formula; space group; functional; remark; alloy formation energy referenced to the P63/mmc phases of germanium and tin [meV atom⁻¹]
ordered Sn0.375Ge0.625; Cm, monoclinic; HSE; doubtful: it includes the strain energy of another functional's geometry; 48.49